Simulation summary

Q: What does PBEsol on HSE06 geometries give for a zirconium–hydrogen defect pair (Zr_Al–H_i) in wurtzite AlN (charge +1, spin 1/2, about Cs symmetry, nucleus: N with 4 Al at 1.90 to 1.92 Å and 1 H at 2.04 Å, 2.04 Å from the atom with the most spin, mean of 2 alike) (remark: this charge is never the stable one)?
A: The ¹⁴N isotropic hyperfine coupling constant is 11.0 MHz, the ¹⁴N anisotropic hyperfine constant b (A∥ = a + 2b) is 4.26 MHz, the e²Qq/h (¹⁴N) is 0.38 MHz and the Voronoi spin population of the atom is 0.081 electrons.

Task: estimate the r2SCAN on HSE06 geometries result for a manganese–scandium defect pair (Mn_Ga–Sc_Ga) in wurtzite GaN (charge -1, spin 5/2, about Cs symmetry, nucleus: N with 3 Ga at 1.90 to 1.91 Å and 1 Mn at 2.07 Å, 2.07 Å from the atom with the most spin) (remark: in a test radical the isotropic part was over 25% off the all-electron value).
Answer: ¹⁴N isotropic hyperfine coupling constant 2.33 MHz and ¹⁴N anisotropic hyperfine constant b (A∥ = a + 2b) 0.35 MHz

Task: estimate the r2SCAN on HSE06 geometries result for a magnesium–vacancy defect pair (Mg_B–V_N) in c-BN (charge -1, spin 1/2, about Cs symmetry, nucleus: N with 4 B at 1.55 to 1.57 Å, 3.85 Å from the atom with the most spin, mean of 2 alike) (remark: in a test radical the isotropic part was over 25% off the all-electron value).
Answer: ¹⁴N isotropic hyperfine coupling constant 3.36 MHz and ¹⁴N anisotropic hyperfine constant b (A∥ = a + 2b) 0.38 MHz

Q: What does PBEsol on HSE06 geometries give for a carbon–hafnium defect pair (C_Si–Hf_Si) in β-Si3N4 (space group P6_3/m, No. 176) (charge -3, spin 1/2, about C1 symmetry, nucleus: N with 1 C at 1.42 Å and 2 Si at 1.70 to 1.72 Å, 1.42 Å from the atom with the most spin)?
A: The ¹⁴N isotropic hyperfine coupling constant is 4.72 MHz, the ¹⁴N anisotropic hyperfine constant b (A∥ = a + 2b) is 2.22 MHz, the e²Qq/h (¹⁴N) is -2.58 MHz and the Voronoi spin population of the atom is 0.052 electrons.